Computed values

Formula	Space group	System	Method	Remark	Result
CaRuBN	#129	(1 0 0) surface plane, 7.1 Å thick	optB86b-vdW	-	work function 3.9 eV
Nb3Mo3CN5	P3m1	neutral Nb vacancy (site 3 of 3), 48-atom cell, from the pure elements	DFT-PBEsol	-	defect formation enthalpy ΔHf 1.5 eV
Ta5Ru6Pt	#71	-	HSE12s	-	calculated Eg 0.0 eV
Pd4Ge	#65	neutral Pd antisite on the Ge site (Pd_Ge), 30-atom host supercell	DFT-PBEsol	-	N(E) within ~0.4 eV of EF 0.663 states/eV per atom
CaPdAlSi2	#119	Ga dopant on a Si site (Ga_Si), site fraction 1/18	DFT-r2SCAN	-	cell length a 4.081 Å; c 10.58 Å; mean dopant-site bond length (CN = 5) 2.532 Å; change in average atomic volume 0.347 %
TiMo3C2N2	#156	neutral N vacancy (V_N) (next to 6 Mo), 32-atom host supercell	DFT-r2SCAN	-	N(E) within ~0.4 eV of EF 0.397 states/eV per atom; electron spin polarization in an energy window around EF -3.77 %; net spin magnetisation per cell 3.774 μ_B; maximum atom-resolved spin moment 0.501 μ_B
zinc-blende mercury(II) selenide	#216	Re dopant on a Hg site (Re_Hg), site fraction 1/16	SCAN+rVV10	doubtful: it includes the strain energy of another functional's geometry	substitution energy E_sub 2.6 eV
SrMgPdGe2	I-4m2	-	DFT-r2SCAN	-	cell length a 4.315 Å; c 11.17 Å; density 5.806 g cm⁻³; average nearest-neighbor distance 2.723 Å; shortest nearest-neighbor distance 2.509 Å
thallium(I) astatide	#225	(0 0 1) surface plane, 3.5 Å thick	PBEsol+SOC	-	electron affinity 3.4 eV
β-H2CoO2	-	two-dimensional (2D) nanosheet, thickness 1 layer	r²SCAN+rVV10	-	N(E) within ~0.2 eV of EF 0.982 states/eV per atom; electron spin polarization in an energy window around EF -100 %; maximum atom-resolved spin moment 2.708 μ_B
CaNiCN	#129	(1 0 0) surface plane, 10.3 Å thick	DFT-PBEsol	-	work function 3.0 eV
Ca3MgS4	Cmmm	-	mTASK	-	calculated Eg 4.4 eV
Ir3CuZn4	I4/mmm	-	SOGGA	-	N(E) within ~0.4 eV of EF 0.440 states/eV per atom
ZrTiSe2Te2	-	two-dimensional (2D) nanosheet	HISS	-	N(E) within ~0.4 eV of EF 0.155 states/eV per atom
ZnTeMoO6	#18	two-dimensional (2D) nanosheet, thickness 1 layer	DFT (LDA)	-	electron affinity 5.1 eV
NaYP2S6	#2	neutral P vacancy (V_P) (site 1 of 2), 40-atom host supercell	DFT-PBEsol	-	net spin magnetisation per cell 1 μ_B; maximum atom-resolved spin moment 0.181 μ_B